HSE06 on r2SCAN geometries gives a Zn atom (bonded to 4 O; 3.13 Å from the defect) at an O vacancy (charge 0; the missing O was bonded to 3 In and 1 Zn; nearest metals In at 1.5 Å, In at 2.0 Å, In at 2.4 Å, Zn at 2.5 Å and Zn at 3.1 Å) in glassy InGaZnO$_{4}$ (remark: such values missed their lab check; a learned potential made the glass) a quadrupole coupling C_Q of ⁶⁷Zn of -17.2 MHz.